First-principles data

[r2SCAN+rVV10 with HSE06 band edges] zinc-blende CdTe (F-43m), Ir on Cd's site, in the growth that favours it most, with chemical potentials relative to the elements of 0 eV for Ir and -0.52 eV for Cd (remark: not checked against measurements): E_form at the VBM (q = +3) = 2.27 eV, E_form at the VBM (q = +2) = 1.95 eV, E_form at the VBM (q = +1) = 2.24 eV, E_form at the VBM (q = 0) = 2.60 eV, E_form at the VBM (q = -1) = 4.02 eV, ΔHf (EF = E_VBM + Eg/2) = 2.60 eV